Simulation summary

wurtzite GaN in P63mc, Ca on Ga's site next to a vacancy of N, charge +1, spin 1/2, about Cs symmetry, nucleus: Ga with 4 N at 1.92 to 1.98 Å, 3.02 Å from the atom with the most spin, mean of 2 alike | r2SCAN on HSE06 geometries (remark: rough, as it's sensitive to the k-mesh; the isotropic part lacks core polarization; in a test radical the isotropic part was over 25% off the all-electron value) | isotropic hyperfine parameter a(⁶⁹Ga) 26.8 MHz | anisotropic part (A∥ − a_iso)/2 of the ⁶⁹Ga hyperfine interaction 2.09 MHz